{"formula": "Fe₂Co₃Cu₃", "sg": "P4mm", "xc": "PBEsol", "density of states within about 0.2 eV of the Fermi level [states/eV per atom]": 0.821, "spin polarisation near the Fermi level [%]": -56.19, "largest spin moment on one atom [μB]": 2.642}
{"formula": "Ru2Rh", "sg": "Cmcm", "case": "-1% biaxial strain in the (100) plane", "xc": "PBEsol", "density of states within about 0.2 eV of the Fermi level [states/eV per atom]": 0.802, "energy relative to the unstrained cell [meV/atom]": 6.077, "mean in-plane stress, positive in tension [GPa]": -7.183}
{"formula": "NiAg₂", "sg": "Immm", "xc": "PBEsol", "remark": "doubtful", "density of states within about 0.2 eV of the Fermi level [states/eV per atom]": 0.613}
{"formula": "MnPdCoNi₅", "sg": "Pmm2", "xc": "LAK", "density of states within about 0.2 eV of the Fermi level [states/eV per atom]": 0.740, "spin polarisation near the Fermi level [%]": -62.41, "largest spin moment on one atom [μB]": 3.576}
{"formula": "In2SbCl", "sg": "R-3m", "xc": "PBE", "density of states within about 0.2 eV of the Fermi level [states/eV per atom]": 0.465}
{"formula": "NiAl₂", "sg": "P3̄m1", "case": "-2.4% strain along [0001], no Poisson relaxation", "xc": "PW91", "density of states within about 0.2 eV of the Fermi level [states/eV per atom]": 0.402}
{"formula": "Pd₅CoSi₂Ge", "sg": "Amm2", "xc": "LDA", "density of states within about 0.2 eV of the Fermi level [states/eV per atom]": 0.448}
{"formula": "Nb3Rh", "sg": "Pm-3n", "xc": "LAK", "density of states within about 0.2 eV of the Fermi level [states/eV per atom]": 0.557}
{"formula": "CaGa₂", "sg": "P6/mmm", "xc": "r2SCAN", "remark": "doubtful: it relaxed to a cell whose proportions differ from the given one's by over 8%", "density of states within about 0.2 eV of the Fermi level [states/eV per atom]": 0.438, "mean Fermi velocity [10⁵ m/s]": 5.934}
{"formula": "TiPtTe₄", "sg": "P2/m", "xc": "vdW-DF2", "density of states within about 0.2 eV of the Fermi level [states/eV per atom]": 0.524, "spin polarisation near the Fermi level [%]": 27.77, "largest spin moment on one atom [μB]": 0.221}
{"formula": "InGaBi₂", "sg": "P4̄m2", "xc": "revPBE", "remark": "doubtful", "density of states within about 0.2 eV of the Fermi level [states/eV per atom]": 0.098}
{"formula": "B2 AlRh", "sg": "Pm3̄m", "xc": "LDA", "remark": "doubtful", "density of states within about 0.2 eV of the Fermi level [states/eV per atom]": 0.282}
{"formula": "ScTaFe₃Pt₃", "sg": "P4̄m2", "case": "+1% (001) biaxial strain", "xc": "PBE", "density of states within about 0.2 eV of the Fermi level [states/eV per atom]": 0.620, "spin polarisation near the Fermi level [%]": -85.28, "largest spin moment on one atom [μB]": 2.252, "energy relative to the unstrained cell [meV/atom]": 2.362, "mean in-plane stress, positive in tension [GPa]": 2.420}
{"formula": "La₂Sc₂SnSi", "sg": "I4mm", "xc": "PBEsol", "density of states within about 0.2 eV of the Fermi level [states/eV per atom]": 1.373}
{"formula": "CuBiOTe", "sg": "P4/nmm", "case": "-1% (001) biaxial strain", "xc": "PBEsol", "remark": "doubtful", "density of states within about 0.2 eV of the Fermi level [states/eV per atom]": 0.109}
{"formula": "Hf2ZrTiSi4", "sg": "Pm", "case": "-0.75% biaxial strain in the (100) plane", "xc": "PBEsol", "density of states within about 0.2 eV of the Fermi level [states/eV per atom]": 0.270, "energy relative to the unstrained cell [meV/atom]": 2.030, "mean in-plane stress, positive in tension [GPa]": -2.572}
{"formula": "MnFeCo₃Ni₃", "sg": "Pmmm", "xc": "LDA", "density of states within about 0.2 eV of the Fermi level [states/eV per atom]": 1.294, "spin polarisation near the Fermi level [%]": 21.49, "largest spin moment on one atom [μB]": 2.509}
{"formula": "SrCaNb₂O₆", "sg": "P4/mmm", "xc": "r2SCAN", "density of states within about 0.2 eV of the Fermi level [states/eV per atom]": 0.233}
{"formula": "HfTi₃", "sg": "Imm2", "case": "uniaxially strained by +1.2% along [100]", "xc": "vdW-DF2", "density of states within about 0.2 eV of the Fermi level [states/eV per atom]": 1.175, "mean Fermi velocity [10⁵ m/s]": 2.469, "energy relative to the unstrained cell [meV/atom]": 1.075, "uniaxial stress, positive in tension [GPa]": 1.153}
{"formula": "SbVAs₂F₂", "sg": "P6̄m2", "case": "-3% (0001) biaxial strain", "xc": "vdW-DF-cx", "density of states within about 0.2 eV of the Fermi level [states/eV per atom]": 0.369}
{"formula": "MgSnGe₂Sb₄", "sg": "Cm", "xc": "PBE", "density of states within about 0.2 eV of the Fermi level [states/eV per atom]": 0.406}
{"formula": "WReS₂Te₂", "sg": "P3m1", "xc": "rev-vdW-DF2", "density of states within about 0.2 eV of the Fermi level [states/eV per atom]": 0.518}
{"formula": "Ti₄O₅", "sg": "I4/m", "xc": "revPBE", "density of states within about 0.2 eV of the Fermi level [states/eV per atom]": 0.449}
{"formula": "IrCuAl", "sg": "C2/m", "case": "P = 2 GPa", "xc": "r2SCAN", "density of states within about 0.2 eV of the Fermi level [states/eV per atom]": 0.483}